Within DFT-PBE, a (11-20) film of InGaNAs (thickness ≈ 7 Å, indices referred to the ordered cell, Sb substituted for the outermost As) is found to have an ionization energy of 4.45 eV.
Within revPBE+D3(BJ)+SOC, a sheet of rhombohedral ordered GaSe0.5S0.5 [#160] (3-layer-thick film) (remark: doubtful) is found to have a CBM depth below vacuum of 3.56 eV.
A (110) film of TaC (ca. 10 Å thick) was studied in PW91, where its work function equals 4.08 eV.
orthorhombic CsTlPb2Br6 [#31] was studied in PET-OMAD-S (machine-learned potential), where its cell volume per atom equals 34.5 Å^3/atom.
cubic ordered Mg0.5Cd0.5Cr2Se4 [#216] was studied in DFT-PBE (remark: doubtful: it includes the strain energy of another functional's geometry), where its E_mix (ref. CdCr2Se4 and MgCr2Se4, both Fd-3m) equals 0.181 meV atom⁻¹.
hexagonal YN [#194] was studied in r2SCAN+D3(BJ)-ATM, where its computed width of the largest electronic gap close to EF equals 1.103 eV and its computed E_gap (HOMO-LUMO) equals 1.103 eV. As measured, YN (Fm-3m) has a band gap of 1.5 eV.
Within HSEsol, monoclinic ordered Mg0.6Zn0.4O [#12] is found to have a computed width of the largest electronic gap close to EF of 4.042 eV and a computed E_gap (HOMO-LUMO) of 4.042 eV.
Within DFT-PBE, a (100)-oriented monoclinic ordered KCl0.6Br0.4 surface [#12] (slab thickness = 19.9 Å) is found to have an ionization energy of 6.29 eV.